Computed values

r2SCAN gives Hf4Cr [I4/m] an elastic stiffness constant C33 of 221.6 GPa, an elastic stiffness constant C44 of 39.22 GPa, a Poisson's ratio from the Hill-averaged bulk and shear moduli of 0.366, an isotropic aggregate V_P of 3.482 km s⁻¹, a polycrystalline shear wave velocity of 1.602 km s⁻¹ and an elastic Debye temperature θ_D of 197.9 K.

LDA predicts that YScAl2Ge2 [Pm] has a theoretical band-gap energy of 0.00 eV.

r2SCAN gives AuGaS2 [I-42m] a direction-averaged optical dielectric constant of 6.100, a static refractive index n(0) averaged over directions of 2.470 and an optical anisotropy Δn (n_e − n_o) of -0.094.

r2SCAN+SOC gives BaRhAu2 [R-3m] a volume per atom of 25.1 Å3/atom.

LDA gives Ga3PSb2 [P3m1] (on the lattice of Ga3PAs2) an electronic density of states near the Fermi level (within about 0.2 eV) of 0.038 states/eV per atom.

mTASK gives AgHg2GaS4 [I-42m] a conduction-band effective mass of 0.15 mₑ.

r2SCAN predicts that Mg2Cd3S5 [R-3m] (+1% biaxial strain in the (10-10) plane) has a theoretical band-gap energy of 1.48 eV.

HSE06 gives MoPt2Se4Te2 [C2/m] a theoretical band-gap energy of 0.00 eV.

r2SCAN+D3(BJ) predicts that ZrMoS3Te [P3m1] (at 4 GPa) has a lowest optical phonon frequency at Γ (imaginary shown as negative) of 34.90 1/cm.

PBEsol predicts that L10 PtPd has an electronic density of states near the Fermi level (within about 0.2 eV) of 1.811 states/eV per atom, a mean Fermi speed of 3.455 10⁵ m/s, an intraband plasma frequency ω_p (isotropic average) of 7.840 eV, an in-plane Drude plasma frequency of 7.962 eV, a Drude plasma frequency for light polarized along c of 7.589 eV and an orientationally averaged ρλ figure of merit of 3.999 10⁻¹⁶ Ω m².

r2SCAN predicts that ScV3N4 [Cmmm] has an electronic density of states near the Fermi level (within about 0.2 eV) of 0.635 states/eV per atom.

r2SCAN predicts that LiGaGeSeS3 [P1] has a volume per atom of 22.8 Å3/atom.